formula	symmetry	system	method	result
orthorhombic Ba2GaSe(001) surface	Cmcm, no. 63	4.5 Å thick layer	r2SCAN	ionization energy 2.0 eV
PtCoGe	P3m1	-	SevenNet-l3i5 (machine-learned potential)	lowest zone-center optical phonon frequency (negative if imaginary) 65.17 cm^-1